{"formula": "strontium nickel platinum oxide Sr2NiPtO6", "sg": "C2/m", "xc": "r²SCAN+U", "net magnetic moment [μB per atom]": 0.4}
{"formula": "cesium rubidium silver fluoride CsRb2AgF5", "sg": "Immm", "xc": "r2SCAN", "volume [Å³ per atom]": 21}
{"formula": "lanthanum zinc gallium silicide La2Zn4Ga3Si", "sg": "P-4m2", "xc": "r2SCAN", "mean Bader charge (La) [e]": 1.47, "mean Bader charge (Zn) [e]": -0.23, "mean Bader charge (Ga) [e]": -0.47, "mean Bader charge (Si) [e]": -0.62}
{"formula": "Ca2Ni4ZnGe3", "sg": "P-4m2", "xc": "r2SCAN", "states at the Fermi level [per eV per atom]": 0.58}